{"compound": "the reaction Si3H8* → SiH3SiH2* + SiH3* on Si-terminated tetragonal MoSi2(112) precovered with 6.5 Br per nm²", "system": "1.24 nm² cell", "method": "harmonic transition-state theory on rev-vdW-DF2", "remark": "this method missed its lab check on clean surfaces' barriers; the surface itself rearranges; the layer rearranges into a higher form than its reference, and a lower one may exist; the layer has a lower arrangement that the search missed; the barrier may be too high, as the path starts above the reactants' lowest state", "log10(k_rev/s⁻¹) at 300 °C, per site at unit coverages": -2.4}
{"compound": "O₂ dissociation (O₂* → 2 O*) on Ru(0001) with 5.9 preadsorbed CH₃ per nm²", "system": "periodic surface cell of 1.02 square nanometres", "method": "harmonic transition-state theory on rev-vdW-DF2", "remark": "this method missed its lab check on clean surfaces' barriers", "log10(k_rev/s⁻¹) at 300 °C, per site at unit coverages": -15.4}
{"compound": "reaction SiH2I2* → SiHI2* + H* on Si-terminated IrSi(011) (axes b < a < c) precovered with 2.5 CH2CHCH2 per nm²", "system": "periodic surface cell of 1.57 square nanometres", "method": "harmonic transition-state theory on r2SCAN+rVV10//rev-vdW-DF2", "remark": "the same calculation in rev-vdW-DF2 missed its lab check on clean surfaces' barriers; the layer rearranges into a higher form than its reference, and a lower one may exist", "log10(k_rev/s⁻¹) at 300 °C, per site at unit coverages": -7.2}
{"compound": "loss of one H atom from adsorbed CH₃OH to the Rh(211) surface, leaving CH₃O* and H*, at a CH₂CHCH₂ precoverage of 2.8 per nm²", "system": "periodic surface cell of 1.07 square nanometres", "method": "harmonic transition-state theory on RPBE//rev-vdW-DF2", "log10(k_rev/s⁻¹) at 300 °C, per site at unit coverages": 5.3}
{"compound": "WO(C₆H₆)* → WO* + C₆H₆* on W(110)", "method": "harmonic transition-state theory on optB88-vdW//rev-vdW-DF2", "remark": "the same calculation in rev-vdW-DF2 missed its lab check on barriers", "log10(k_rev/s⁻¹) at 300 °C, per site at unit coverages": 10.4}
{"compound": "Al(CH₃)₃* → Al(CH₃)₂* + CH₃* on Al-terminated θ-CuAl₂(001) with 6.8 preadsorbed I atoms per nm²", "system": "periodic surface cell of 1.46 square nanometres", "method": "harmonic transition-state theory on RPBE//rev-vdW-DF2", "remark": "the surface itself rearranges; the layer rearranges into a higher form than its reference, and a lower one may exist; only an estimate, as no saddle converged", "log10(k_rev/s⁻¹) at 300 °C, per site at unit coverages": 6.0}
{"compound": "CH₃CH₂I(a) → CH₃CHI(a) + H(a) on Ir(111) precovered with 1.9 hexafluoroacetylacetonato ligands/nm²", "system": "1.61 nm² cell, hfac: hexafluoroacetylacetonate", "method": "harmonic transition-state theory on RPBE//rev-vdW-DF2", "log10(k_rev/s⁻¹) at 300 °C, per site at unit coverages": 9.0}
{"compound": "reaction Al(C2H5)(Cp)* → Al(C2H5)* + (Cp)* on Al/Ru-terminated RuAl(110)", "method": "harmonic transition-state theory on RPBE//rev-vdW-DF2", "log10(k_rev/s⁻¹) at 300 °C, per site at unit coverages": 7.5}